DFT results

| compound | space group | functional | distance to the next valence band [eV] |
|---|---|---|---|
| C$_{12}$H$_{18}$N$_{2}$O$_{2}$ | P2$_{1}$/c, no. 14 | r2SCAN+rVV10 | 0.00 |